## V2CrTcNiAlB4 (Pmm2)
r²SCAN results
E_form: -0.62 eV per atom

## Ti2CrSn4 (Cccm)
r²SCAN results
net spin moment: 0.00 μB/atom